DFT results

Within r2SCAN+rVV10, cubic SrF2(110) grown on cubic ThO2(110), lattice match 2 is found to have a work of separation of 2.07 J/m², a shortest distance across of 2.51 Å and an interface dipole of -0.231 eV.